DFT (r2SCAN) gives Ir1 Rb1 Te2 (R-3m) a computed direct band gap of 1.234 eV.

HISS gives the (11-20) facet of Ca1 Si2 Sr1 Zn2 (P-3m1) (4.2 Å film) a computed direct band gap of 0.387 eV.